## W (Im-3m), off-center H on W's site
r²SCAN results
ΔV_rel, 216-site supercell: -4.7 Å3
minimum interatomic distance between the defect atom and W: 1.88 Å
off-centre displacement of the H defect atom from its site: 1.29 Å
Bader charge on the H point-defect atom: -0.40 e

## amorphous multicomponent oxide with In, Ga and Zn cations in a mole ratio of 1:1:4, O atom (bonded to 1 Ga and 3 Zn; 3.27 Å from the defect) at an O vacancy (charge 0; the missing O was bonded to 4 Zn; nearest metals Zn at 1.7 Å, Zn at 1.8 Å, Zn at 2.0 Å, Zn at 2.1 Å and Zn at 2.8 Å)
HSE06 on r²SCAN geometries results
remark: such values missed their lab check; a learned potential made the glass
¹⁷O C_Q: 2.64 MHz

## overlayer of N(CH3)2 on Si-terminated HfSi(210) (b < c < a setting), supercell area of 1.07 nm²
optB88-vdW//rev-vdW-DF2 results
remark: not checked against measurements; the surface itself rearranges; a forced packing, past saturation
integral formation energy per adsorbate at 7.5 nm⁻² coverage, vs. CH4(g), NH3(g) and H2(g): 2.38 eV

## the reaction CCN* → CN* + C* on Co/Si-terminated CoSi(100)
optB88-vdW//rev-vdW-DF2 results
remark: the same calculation in rev-vdW-DF2 missed its lab check
activation energy from the adsorbed reactant: 1.67 eV

## wurtzite AlN co-doped with Ca (16.7% of cation sites) and Si (16.7% of cation sites), (0001) film, biaxial strain ε = 0%, one Al32Ca8Si8N48 quasirandom cell, no domain walls
LDA results
remark: not checked against measurements
stiffness coefficient C11: 308 GPa
stiffness coefficient C12: 133 GPa
stiffness coefficient C13: 108 GPa
stiffness coefficient C33: 292 GPa
stiffness coefficient C44: 89 GPa

## adsorbate-free InP(111)A in its (2×2) phase, reaction Zn(C2H5)2(g) → ZnC2H5* + C2H5* (dissociative adsorption; ZnC2H5 goes to the P atom and C2H5 to the In atom) at two bonded surface atoms (bare In and bare P), 1.80 nm² supercell
HSE06-D3(BJ)//r²SCAN+rVV10 results
remark: r2SCAN+rVV10 missed its lab check on barriers
transition-state energy relative to the adsorbed state: 0.11 eV
energy of the transition state above the separated reactants: -0.78 eV
activation energy of the reverse reaction: 1.59 eV
effective energy barrier (largest climb from any state to any later state on the path): 0.11 eV

## a-InGaZnO4 obtained at a quenching rate of 270 K ps⁻¹, Zn atom (bonded to 4 O at 1.95 to 2.05 Å), pristine, quenched model 5
r²SCAN results
remark: such values missed their lab check; a learned potential made the glass
⁶⁷Zn NMR quadrupolar coupling parameter C_Q: 20.8 MHz
quadrupolar asymmetry: 0.65

## gas-phase reaction Ir(iPr-amd)(C2H4)2 + NH3 → Ir(NH2)(C2H4)2 + HiPr-amd, iPr-amd: N,N'-diisopropylacetamidinato
ωB97M-V//PBE0-D3(BJ) results
remark: not checked against measurements; the saddle lies below the separated products; the barrier from the reactants' complex may be much higher
single-step enthalpy barrier at 298 K from separated reactants: 6.8 kJ/mol
Δ‡G (one step, 298 K, 1 bar, from separated reactants): 57 kJ/mol
Δ‡G (one step, 500 K, 1 bar, from separated reactants): 91 kJ/mol
Δ‡G (one step, 700 K, 1 bar, from separated reactants): 124 kJ/mol

## cobalt metal (Fm-3m, No. 225), B–vacancy complex, FM
RPBE results
remark: not checked against measurements
base-10 logarithm of the number of vacancies per host atom needed to bind half of the boron atoms at 100 °C: -15.7
base-10 logarithm of the number of vacancies per host atom needed to bind half of the boron atoms at 400 °C: -9.7
base-10 logarithm of the number of vacancies per host atom needed to bind half of the boron atoms at 800 °C: -6.9

## α-Al2O3 (R-3c), vacancy of O next to interstitial H, charge 0, spin 1/2, about C1 symmetry, nucleus: O with 4 Al at 1.82 to 2.00 Å, 4.52 Å from the atom with the most spin
HSE results
remark: this charge is never the stable one
p-orbital spin population in the atom's PAW sphere: 0.018 electrons

## Mo(110), with half a layer of O in threefold hollows (2×1), C atom (bonded to 2 H and 2 C; 1.9 Å above the adsorbate-free surface's top heavy atom) of intact adsorbed 3-hexyne, coverage 0.89 per nm²
r²SCAN+rVV10 results
remark: a bond of the surface opens
interatomic distance between bonded C and H atoms: 1.09 Å
shortest C–C bond: 1.52 Å
largest bond length d(C–C): 1.53 Å

## amorphous In-Ga-O with In:Ga = 2:1, O vacancy (charge +1; the missing O was bonded to 2 In and 1 Ga; nearest metals Ga at 1.8 Å, In at 2.2 Å, In at 2.6 Å, In at 3.2 Å and In at 3.4 Å)
HSE results
remark: not checked against measurements; a learned potential made the glass; it may ionize in a larger cell
energy measured from the midpoint of the two neighbouring charge states' energies (never thermodynamically stable if positive): 0.74 eV

## Si0.5Ge0.5(100)-(2×1), one H on each dimer atom, with 1.6 H nm⁻² subsequently substituted by Cl, removal of one surface atom as SiCl(g), 1.23 nm² supercell
RPBE//r²SCAN+rVV10 results
remark: not checked against measurements; an upper bound; one random arrangement of the alloy
energy cost of removal at the easiest site found, with any ligands abstracted from the surface: 4.53 eV

## EtI adsorbed on Ru(0001), with a full layer of H in fcc hollows, 0.99 intact molecules per nm²
vdW-DF2 results
remark: not checked against measurements
adsorption energy E_ads (negative = exothermic): -0.37 eV

## (101)-oriented alpha-cristobalite SiO2 with 4.9 Q3 Si-OH surface sites per nm², band of the symmetric C-H stretch of CH2 bonded to C and N (the lower in wavenumber of 2 such; one mode per cell) at the reacting site after the step O-H* + Hf(NEtMe)4 → O-Hf(NEtMe)3* + HNEtMe, 1.6 nm² surface cell
rev-vdW-DF2 results
remark: not checked against measurements; the product may have lower forms
infrared intensity per cell for polarization perpendicular to the surface: 6.5 km/mol

## titanium(III) nitride (Fm-3m, No. 225), free-standing [110] nanowire (d = 0.57 nm), 8 atoms per unit cell, composition Ti4N4, T = 300 K, transport along the wire axis
RPBE on rescaled r²SCAN geometries results
remark: not checked against measurements
ballistic conductance G_b with E_F shifted by -0.2 eV: 2.70 G₀
ballistic conductance G_b with E_F shifted by -0.1 eV: 2.61 G₀
ballistic conductance G_b with E_F shifted by +0.1 eV: 0.986 G₀
ballistic conductance G_b with E_F shifted by +0.2 eV: 1.07 G₀